First-principles data

[MS-B86bl] strontium diazenide [I4/mmm, tetragonal]: mean atomic volume = 16 Å³ per atom